Calculated properties

We ran transition-state theory on r2SCAN+rVV10 on the ligand transfer F* + Zn(C2H5)2 → C2H5* + ZnF(C2H5), which hands C2H5 to a top Hf atom (originally bonded to 5 F and 3 O) on F-covered monoclinic HfO2(-111), 18.3 F atoms/nm² (cell area 1.31 nm²) (remark: this method missed its lab check on barriers; a higher saddle may lie on the way; the products lie above the transition state; the starting site has a lower form; the surface is metastable, as it has a lower form) and found that its log10 r (r in s⁻¹ per free site) from the gas phase at 1 Torr, 150 °C is 4.3, its log10 r (r in s⁻¹ per free site) from the gas phase at 1 Torr, 250 °C is 3.6, its log10 r (r in s⁻¹ per free site) from the gas phase at 1 Torr, 350 °C is 3.2, its base-10 logarithm of the forward rate constant in s⁻¹ at 150 °C, with the adsorbed state as the initial state is 10.1, its base-10 logarithm of the forward rate constant in s⁻¹ at 250 °C, with the adsorbed state as the initial state is 10.6 and its base-10 logarithm of the forward rate constant in s⁻¹ at 350 °C, with the adsorbed state as the initial state is 10.9.
When the reaction Hf(NO3)4 → HfN4O12* (with its ring open) at a full inhibitor layer of aniline (bound by aniline → C6H6N* + ½ H2; 5.4 per nm²) on clean Cu(111) surface (supercell area of 1.48 nm²) is calculated with optB88-vdW//r2SCAN+rVV10 (remark: not checked against measurements; a surface atom is drawn up, over an unknown barrier), the energy of the adsorbed products relative to the separated reactants is -0.31 eV.